DFT results

Within a learned potential, Reuss's bound at 300 K, on a structure that the potential relaxed and DFT didn't, Li<sub>5</sub>Pd<sub>4</sub>Zn<sub>2</sub>Ga<sub>7</sub> (P-3m1) is found to have a bulk modulus in the Reuss approximation at 300 K computed with a machine-learned force field of 75.9 GPa.
CsKBa<sub>2</sub>Bi<sub>2</sub> (P-3m1) was studied in a learned potential, Reuss's bound at 300 K, on a structure that the potential relaxed and DFT didn't, where its bulk modulus in the Reuss approximation at 300 K computed with a machine-learned force field equals 20.4 GPa.
Within a learned potential, Reuss's bound at 300 K, on a structure that the potential relaxed and DFT didn't, CaMgSiO<sub>4</sub> olivine is found to have a bulk modulus in the Reuss approximation at 300 K computed with a machine-learned force field of 106.1 GPa. As measured, it has a bulk modulus of 113.4 GPa (monticellite, 298 K).
Within a learned potential, Reuss's bound at 300 K, on a structure that the potential relaxed and DFT didn't, La<sub>5</sub>Pt<sub>3</sub>Al<sub>2</sub> (I2<sub>1</sub>3) is found to have a bulk modulus in the Reuss approximation at 300 K computed with a machine-learned force field of 73.3 GPa.
Within a learned potential, Reuss's bound at 300 K, on a structure that the potential relaxed and DFT didn't, Zr<sub>5</sub>CoBi<sub>3</sub> (P6<sub>3</sub>/mcm) is found to have a bulk modulus in the Reuss approximation at 300 K computed with a machine-learned force field of 108.9 GPa.
Within a learned potential, Reuss's bound at 300 K, on a structure that the potential relaxed and DFT didn't, Mg<sub>3</sub>Rh<sub>5</sub>Si<sub>2</sub> (P4/mbm) is found to have a bulk modulus in the Reuss approximation at 300 K computed with a machine-learned force field of 138.4 GPa.
KMgAsO<sub>3</sub> (P2<sub>1</sub>3) was studied in a learned potential, Reuss's bound at 300 K, on a structure that the potential relaxed and DFT didn't, where its bulk modulus in the Reuss approximation at 300 K computed with a machine-learned force field equals 48.3 GPa.
Within a learned potential, Reuss's bound at 300 K, on a structure that the potential relaxed and DFT didn't, ScZrGe2 (Cmcm) is found to have a bulk modulus in the Reuss approximation at 300 K computed with a machine-learned force field of 103.6 GPa.
Within a learned potential, Reuss's bound at 300 K, on a structure that the potential relaxed and DFT didn't, NiCu3P2 (Pn-3m) is found to have a bulk modulus in the Reuss approximation at 300 K computed with a machine-learned force field of 128.1 GPa.
Within a learned potential, Reuss's bound at 300 K, on a structure that the potential relaxed and DFT didn't, Cu2ZnGa (Pnma) is found to have a bulk modulus in the Reuss approximation at 300 K computed with a machine-learned force field of 107 GPa.
LiPd<sub>2</sub>Ga<sub>3</sub> (P-3m1) was studied in a learned potential, Reuss's bound at 300 K, on a structure that the potential relaxed and DFT didn't, where its bulk modulus in the Reuss approximation at 300 K computed with a machine-learned force field equals 105.5 GPa.
Within a learned potential, Reuss's bound at 300 K, on a structure that the potential relaxed and DFT didn't, ilmenite CoMnO<sub>3</sub> is found to have a bulk modulus in the Reuss approximation at 300 K computed with a machine-learned force field of 189.8 GPa.
Within a learned potential, Reuss's bound at 300 K, on a structure that the potential relaxed and DFT didn't, Mn4AlB4 (Immm) is found to have a bulk modulus in the Reuss approximation at 300 K computed with a machine-learned force field of 202.7 GPa.
ZrMoP (P-62m) was studied in PET-OMAD, Reuss's bound at 300 K (on a structure that the potential relaxed and DFT didn't), where its bulk modulus in the Reuss approximation at 300 K computed with a machine-learned force field equals 187 GPa.
Pd<sub>2</sub>Cd<sub>2</sub>In (P4/mbm) was studied in PET-OMAD, Reuss's bound at 300 K (on a structure that the potential relaxed and DFT didn't), where its bulk modulus in the Reuss approximation at 300 K computed with a machine-learned force field equals 52 GPa.
MgTcSb (P4/nmm) was studied in a learned potential, Reuss's bound at 300 K, on a structure that the potential relaxed and DFT didn't, where its bulk modulus in the Reuss approximation at 300 K computed with a machine-learned force field equals 92.5 GPa.
Within PET-OMAD, Reuss's bound at 300 K (on a structure that the potential relaxed and DFT didn't), ZnZrN<sub>2</sub> (P6<sub>3</sub>/mmc) is found to have a bulk modulus in the Reuss approximation at 300 K computed with a machine-learned force field of 160 GPa.
Within PET-OMAD, Reuss's bound at 300 K (on a structure that the potential relaxed and DFT didn't), TcAlSi (P4/nmm) is found to have a bulk modulus in the Reuss approximation at 300 K computed with a machine-learned force field of 174 GPa.
LiVPO<sub>4</sub> (P4<sub>1</sub>22) was studied in a learned potential, Reuss's bound at 300 K, on a structure that the potential relaxed and DFT didn't, where its bulk modulus in the Reuss approximation at 300 K computed with a machine-learned force field equals 135.8 GPa.
Within a learned potential, Reuss's bound at 300 K, on a structure that the potential relaxed and DFT didn't, Ba2ZnBi2 (Ibam) is found to have a bulk modulus in the Reuss approximation at 300 K computed with a machine-learned force field of 31.9 GPa.
RhTe<sub>2</sub> (C2/m) was studied in PET-OMAD, Reuss's bound at 300 K (on a structure that the potential relaxed and DFT didn't), where its bulk modulus in the Reuss approximation at 300 K computed with a machine-learned force field equals 75 GPa.
Within PET-OMAD, Reuss's bound at 300 K (on a structure that the potential relaxed and DFT didn't), TaSbAs (C2/m) is found to have a bulk modulus in the Reuss approximation at 300 K computed with a machine-learned force field of 113 GPa.
CaEr2Hg6 (P6/mmm) was studied in a learned potential, Reuss's bound at 300 K, on a structure that the potential relaxed and DFT didn't, where its bulk modulus in the Reuss approximation at 300 K computed with a machine-learned force field equals 61.6 GPa.
Within a learned potential, Reuss's bound at 300 K, on a structure that the potential relaxed and DFT didn't, Hg<sub>3</sub>In<sub>4</sub> (I-43d) is found to have a bulk modulus in the Reuss approximation at 300 K computed with a machine-learned force field of 38.3 GPa.
Within a learned potential, Reuss's bound at 300 K, on a structure that the potential relaxed and DFT didn't, TiCoB3 (Cmcm) is found to have a bulk modulus in the Reuss approximation at 300 K computed with a machine-learned force field of 256.2 GPa.
Y<sub>2</sub>Cd<sub>14</sub>Zn<sub>3</sub> (R-3m) was studied in a learned potential, Reuss's bound at 300 K, on a structure that the potential relaxed and DFT didn't, where its bulk modulus in the Reuss approximation at 300 K computed with a machine-learned force field equals 66.7 GPa.
Within a learned potential, Reuss's bound at 300 K, on a structure that the potential relaxed and DFT didn't, Tb<sub>3</sub>Pd<sub>4</sub>In (Im-3m) is found to have a bulk modulus in the Reuss approximation at 300 K computed with a machine-learned force field of 96 GPa.
DyWN<sub>2</sub> (C2/m) was studied in PET-OMat, Reuss's bound at 300 K (on a structure that the potential relaxed and DFT didn't), where its bulk modulus in the Reuss approximation at 300 K computed with a machine-learned force field equals 224 GPa.
Tm<sub>2</sub>Cd<sub>6</sub>Zn (C2/m) was studied in a learned potential, Reuss's bound at 300 K, on a structure that the potential relaxed and DFT didn't, where its bulk modulus in the Reuss approximation at 300 K computed with a machine-learned force field equals 63 GPa.
YbLuNi<sub>2</sub> (Fm-3m) was studied in a learned potential, Reuss's bound at 300 K, on a structure that the potential relaxed and DFT didn't, where its bulk modulus in the Reuss approximation at 300 K computed with a machine-learned force field equals 90.6 GPa.
Cs<sub>2</sub>RbAlF<sub>6</sub> (Fm-3m) was studied in a learned potential, Reuss's bound at 300 K, on a structure that the potential relaxed and DFT didn't, where its bulk modulus in the Reuss approximation at 300 K computed with a machine-learned force field equals 37.6 GPa.
Zr<sub>3</sub>V<sub>2</sub>Ge<sub>3</sub>B (P6<sub>3</sub>/mcm) was studied in a learned potential, Reuss's bound at 300 K, on a structure that the potential relaxed and DFT didn't, where its bulk modulus in the Reuss approximation at 300 K computed with a machine-learned force field equals 153.4 GPa.